According to B2GP-PLYP-D3(BJ)//ωB97X-D3(BJ), gaseous W(NH2)2 (name: diamidotungsten) (remark: the singlet is spin-contaminated, so the true gap may differ much; a ground state's spin is unsure) has an electronic energy of the singlet relative to the quintet of 0.29 eV. At the harmonic transition-state theory on optB88-vdW//rev-vdW-DF2 level, the reaction Ru(tmm)* + O* → Ru* + CH2C(CH2)CH2O* on Ru(0001) (tmm: trimethylenemethane) (remark: the same calculation in rev-vdW-DF2 missed its lab check on barriers; the saddle is only one stage's, and another may be higher; a much lower path may exist; DFT didn't follow the whole path) shows a log10 of the forward rate constant in s⁻¹ (200 °C, per site at unit coverages) of -7.5, a log10 of the forward rate constant in s⁻¹ (300 °C, per site at unit coverages) of -3.9, a log10 of the forward rate constant in s⁻¹ (400 °C, per site at unit coverages) of -1.3 and a log10 of the backward rate constant in s⁻¹ (300 °C, per site at unit coverages) of 4.4. According to a collision-limit estimate on CCSD(T)//PBE0-D3(BJ), the gas-phase reaction SbF → Sb + F (remark: not checked against measurements) has a log10 of an upper bound on the high-pressure rate constant in s⁻¹ (200 °C) of -27.7, a log10 of an upper bound on the high-pressure rate constant in s⁻¹ (300 °C) of -20.3 and a log10 of an upper bound on the high-pressure rate constant in s⁻¹ (400 °C) of -15.0. At the a collision-limit estimate on CCSD(T)//PBE0-D3(BJ) level, the gas-phase reaction SiF3(dmp) → SiF3 + dmp (dmp: 3-dimethylaminopropyl) (remark: not checked against measurements) shows a log10 of an upper bound on the high-pressure rate constant in s⁻¹ (200 °C) of -26.4, a log10 of an upper bound on the high-pressure rate constant in s⁻¹ (300 °C) of -18.1 and a log10 of an upper bound on the high-pressure rate constant in s⁻¹ (400 °C) of -12.2. At the ωB97M(2)//PBE0-D3(BJ) level, the gas-phase reaction Cu(iPr-amd) → CuH + CH3CH(CH3)NC(CH3)NC(CH3)CH3 (iPr-amd: N,N'-diisopropylacetamidinate) (remark: the same calculation in ωB97M-V missed its lab check on main-group barriers; the saddle lies below the separated products) shows an activation enthalpy at 298 K (one step) of 55.1 kJ/mol. At the ωB97M(2)//PBE0-D3(BJ) level, the gas-phase reaction Sc(tBu)3 → Sc(tBu)2 + tBu (remark: not checked against measurements) shows a bond dissociation enthalpy at 298 K of 257.9 kJ/mol. At the transition-state theory on rev-vdW-DF2//r2SCAN+rVV10 level, the reaction Ru(tmm)(CO)3 → Ru(tmm)(CO)2* + CO (Ru(tmm)(CO)3 = tricarbonyl(trimethylenemethane)ruthenium) at a full inhibitor layer of acetylacetone (enol) (bound by Hacac + OH* → C5H7O2* + H2O; 3.0 per nm²) on hydroxylated m-ZrO$_{2}$(-111) slab carrying 4.5 bridging OH per nm² (1.33 nm² cell, gas at 10 Pa) (remark: not checked against measurements; from a constrained structure, not a true saddle; the final products' energy is unknown; with estimated vibrations) shows a log10 of the net rate per site in s⁻¹, ignoring competing reactions (150 °C) of -45.8, a log10 of the net rate per site in s⁻¹, ignoring competing reactions (250 °C) of -37.2 and a log10 of the net rate per site in s⁻¹, ignoring competing reactions (350 °C) of -31.4. According to DFT-LDA, Mg/Ge co-substituted wurtzite AlN with cation-site fractions of 25% Mg and 25% Ge (stress-free, one quasi-random Al24Mg12Ge12N48 cell) (remark: the same calculation in r2SCAN+rVV10 missed its lab check) has an optical permittivity perpendicular to c of 4.87 and an optical permittivity along c of 5.07. According to one-shot HSE06 on r2SCAN+rVV10 orbitals and geometries, a free-standing (100) film of 6 cation layers cut from body-centred tetragonal (P42/mnm) AlN (indexed on a 5.3 × 5.3 × 3.1 Å cell, bare) (remark: this method missed its lab check; the k-mesh can miss a band edge) has an ionisation energy (from the bulk band edge, mean of both faces) of 6.79 eV. At the r2SCAN+rVV10 with HSE06 band edges level, the point defect $\mathrm{B_{Te}}$ in rhombohedral Sb$_{2}$Te$_{3}$ in R-3m (on the 6c site with 3 Sb neighbours at a mean 3.00 Å) (remark: an unsure finite-size correction; spin-orbit coupling matters here, and is left out; a charge may not be stable; this method missed its lab check) shows a transition level above valence band (-2/-3) of 0.36 eV and a transition level below conduction band (-2/-3) of 0.07 eV. According to HSE06 ΔSCF on r2SCAN geometries, an O atom (neighbours Ga at 1.82 Å (which has 4 O), Ga at 1.83 Å (4 O), Zn at 2.06 Å (4 O); 3.9 Å from the defect) at an O vacancy (charge 0; the missing O was bonded to 1 In, 1 Ga and 1 Zn; nearest metals Zn at 1.7 Å, In at 2.0 Å, Ga at 2.6 Å, Zn at 3.2 Å and Ga at 3.6 Å) in amorphous multicomponent oxide with In, Ga and Zn cations in a mole ratio of 1:3:2 (remark: not checked against measurements; a learned potential made the glass) has a core-level O 1s binding-energy shift (relative to its element's mean in the defect-free film) of -0.03 eV. According to rev-vdW-DF2, the reaction Ti(CH3CH(CH3)O)4* → Ti(CH3CH(CH3)O)3(CH3C(CH3)O)* + H* on Al-terminated γ-TiAl(110) has a C-H distance in the transition state (breaking bond) of 1.92 Å, a magnitude of the transition state's imaginary frequency (rigid slab) of 608 cm-1, a net Bader charge on the adsorbate in the transition state of -2.45 e and a zero-point correction to the forward barrier of -0.26 eV. At the r²SCAN level, an O atom (bonded to 1 Ga and 3 Zn; 2.82 Å from the defect) at an O vacancy (charge 0; the missing O was bonded to 4 Zn; nearest metals Zn at 1.5 Å, Zn at 1.6 Å, Zn at 2.3 Å, Zn at 2.4 Å and Zn at 3.6 Å) in amorphous oxide of Ga and Zn in the atomic ratio 1:5 (remark: not checked against measurements; a learned potential made the glass; with the core hole its sign may differ) shows an initial-state O 1s binding-energy shift (relative to its element's mean in the defect-free film) of 0.43 eV and an initial-state O 1s binding-energy shift (relative to the same atom without the defect) of -0.11 eV. At the r2SCAN-D4//ωB97X-D3(BJ) level, the reaction Ge(GeH$_{3}$)Cl$_{3}$(g) + e⁻ → GeCl$_{3}$⁻(g) + GeH$_{3}$⁺(g) + e⁻ (remark: not checked against measurements) shows a thermochemical threshold energy at 0 K of 7.14 eV. According to HSE06 on r2SCAN geometries, an O atom (bonded to 1 In and 2 Ga; 2.67 Å from the defect) at an O vacancy holding one H (charge -1; as H on metal; the missing O was bonded to 2 Ga and 1 Zn; nearest metals In at 1.8 Å, Zn at 2.1 Å, Ga at 2.7 Å, In at 3.0 Å and Ga at 3.1 Å) in amorphous multicomponent oxide with In, Ga and Zn cations in a mole ratio of 1:1:2 (remark: such values missed their lab check; a learned potential made the glass; it may ionize in a larger cell; metals trap two of the electrons, and in HSE06 such forms are almost never as stable as charge +1) has a quadrupole coupling C_Q of ¹⁷O of 6.03 MHz. At the GGA-PBEsol level, the RP-type layered perovskite Sr$_{5}$Ti$_{4}$O$_{13}$ ((001) film at +1% biaxial strain, space group Cmc21, the ideal Ruddlesden-Popper cell's axes a ≤ b) (remark: not checked against measurements; its symmetry isn't settled) shows a lattice constant a of 3.925 Å, a lattice constant b of 3.925 Å, a lattice constant c of 35.536 Å, a volume per formula unit of 273.67 Å³ and a mean bond angle at the anions that join octahedra of 173.2 degrees. According to transition-state theory on rev-vdW-DF2//r2SCAN+rVV10, the reaction HfCl4 → HfCl3* + Cl* at a full inhibitor layer of dichlorodimethylsilane (bound by SiMe2Cl2 → SiC2H6* + 2 Cl*; 2.0 per nm²) on clean W(110) (1.48 nm² cell, gas at 10 Pa) (remark: not checked against measurements; from a constrained structure, not a true saddle; the inhibitors move aside, over an unknown barrier; with estimated vibrations) has a Arrhenius activation energy of the reaction from the adsorbed state (250 °C) of 0.29 eV, a log10 of the rate constant of the reaction from the adsorbed state in s⁻¹ (250 °C) of 10.3, a log10 of the reverse rate constant in s⁻¹ (250 °C) of 12.6 and a log10 of the forward rate per site in s⁻¹, ignoring the reverse reaction (250 °C) of 4.0. According to B3LYP-D4/C-PCM with no outer waters, aqueous [Ru(C6H5O)(H2O)5]²⁺ (octahedral, doublet, ligand bound by 1 phenolic O; ligand, in any protonation state: phenolate) has a bond length from Ru to the ligand's phenolic O of 1.929 Å, a shortest bond length from Ru to water of 2.060 Å and a longest bond length from Ru to water of 2.112 Å. According to r2SCAN+rVV10, a surface Si atom (bonded to H and 2 Si, and to S of the adsorbate; 0.1 Å above the adsorbate-free surface's top heavy atom; one of 2 alike) beside adsorbed atomic S on H-terminated Si(100)-(2×1) (one H per dimer atom) (coverage 0.85 per nm²) (remark: a bond of the surface opens) has a bond length Si-H of 1.49 Å, a bond length Si-Si of 2.35 Å and a bond length Si-S (to the adsorbate) of 2.16 Å. At the rev-vdW-DF2 level, the reaction CH3CH* + O* → CH2CH* + OH* on Rh(211) (remark: not checked against measurements) shows a reaction energy (each species adsorbed separately) of -0.34 eV. At the r2SCAN-D4//ωB97X-D3(BJ) level, the gas-phase dissociative ionization e⁻ + GaH2(NHMe) → GaH(NHMe) + H⁺ + 2 e⁻ (remark: not checked against measurements) shows a thermochemical threshold energy at 0 K of 16.98 eV. At the r2SCAN+rVV10 on rescaled rev-vdW-DF2 geometries level, one substitutional arsenic atom on the molybdenum sublattice 2.4 Å below the hexagonal MoSi$_{2}$(10-11) surface terminated by silicon (remark: the same calculation in rev-vdW-DF2 missed its lab check on pure metals; metastable, as a structure with a displaced host atom lies over 1 eV lower) shows a substitution energy (As taken from gaseous AsH3 minus 3/2 H2, Mo returned to solid Mo) of 3.71 eV and a segregation energy (from the like site 4.6 Å deep, negative if this site is favored) of -0.88 eV. At the HSE06 on r2SCAN geometries level, an O atom (bonded to 1 In and 3 Zn; 3.04 Å from the defect) at an O vacancy holding one H (charge -1; as H on metal; the missing O was bonded to 1 In, 2 Ga and 1 Zn; nearest metals Ga at 1.6 Å, In at 1.8 Å, Ga at 2.1 Å, Zn at 2.6 Å and Zn at 3.6 Å) in amorphous multicomponent oxide with In, Ga and Zn cations in a mole ratio of 1:2:1 (remark: such values missed their lab check; a learned potential made the glass; metals trap two of the electrons, and in HSE06 such forms are almost never as stable as charge +1; the sign means little, as η is near 1) shows a quadrupole coupling C_Q of ¹⁷O of 1.96 MHz. At the r2SCAN+rVV10//rev-vdW-DF2 level, the bond-breaking step that turns adsorbed CH$_{3}$NCH into adsorbed CH$_{2}$NCH plus hydrogen adatom on Al/Ir-terminated IrAl(110) (remark: not checked against measurements) shows a reaction energy (each species adsorbed separately) of 0.38 eV. At the r2SCAN with semicore states level, an O atom (bonded to 3 Ga at 1.81 to 2.18 Å) in amorphous oxide of Ga and Zn in the atomic ratio 5:1 (defect-free, quenched sample 2) (remark: such values missed their lab check; a learned potential made the glass) shows a quadrupole coupling C_Q of ¹⁷O of -4.75 MHz. At the PBE0-D3(BJ) level, the gas-phase reaction Pt(CH2CHCH2)2 → Pt + CH2CHCH2CH2CHCH2 (remark: the same calculation in ωB97M-V missed its lab check on main-group barriers; the saddle lies below the separated products; the products need a change of spin) shows an activation enthalpy at 298 K (one step) of 223.8 kJ/mol and an activation entropy at 298 K and 1 bar (one step) of 8 J/(mol K). According to PBEsol at r2SCAN's lattice, the $\mathrm{S_{O}}$–$\mathrm{C_{O}}$ pair in monoclinic HfO$_{2}$ (charge +4, at a 3-fold site of O, C1 symmetry, local vibrational mode: the 3rd highest of 3) (remark: its lab check passed, but had no case like this; may lie within the host's longitudinal optical band) has a harmonic wavenumber of 827 cm-1. At the LAK on r2SCAN geometries level, a Zn atom (bonded to 4 O at 1.94 to 2.00 Å) in low-density amorphous structure of InGaZnO$_{4}$ at 5.24 grams per cubic centimetre (defect-free, quenched sample 7) (remark: such values missed their lab check; a learned potential made the glass) shows a quadrupole coupling C_Q of ⁶⁷Zn of -10.1 MHz. According to r2SCAN with semicore states, an O atom (bonded to 2 In, 1 Ga and 1 Zn at 1.82 to 2.45 Å) in amorphous multicomponent oxide with In, Ga and Zn cations in a mole ratio of 5:1:6 (defect-free, quenched sample 4) (remark: such values missed their lab check; a learned potential made the glass) has a quadrupole coupling C_Q of ¹⁷O of 4.05 MHz. At the LC-ωPBE-D3(BJ)/SMD//B3LYP-D4 with no outer waters and a literature proton hydration energy level, the aqueous-phase deprotonation reaction [Cu(H₂O)₆]²⁺ → [Cu(OH)(H₂O)₅]⁺ + H⁺ (remark: the same calculation in ωB97M-V/SMD missed its lab check; the method's mean absolute error on like measurements is 4.1 log units) shows a pKa at 25 °C of 5.5. According to r2SCAN+rVV10, reconstructed hydroxylated hexagonal La$_{2}$O$_{3}$(0001) with OH groups after adsorption of 3.3 HF/nm² (1.20 nm² cell) (remark: a rebuilt layer, which a real surface needn't reach) has a mean Bader charge (added H bonded to 1 La and 1 O) of 0.59 e, a mean H-La bond length (added H bonded to 1 La and 1 O) of 2.659 Å and a mean H-O bond length (added H bonded to 1 La and 1 O) of 0.994 Å. According to HSE06 on r2SCAN+rVV10 geometries, layered hexagonal (held flat) ZnO with Ti on 2.08% of the cation sites and compensating vacancies on 2.08% of the cation sites (stress-free, one quasi-random Zn46TiO48 cell) (remark: this method missed its lab check) has a calculated band gap (counting any defect levels) of 2.56 eV.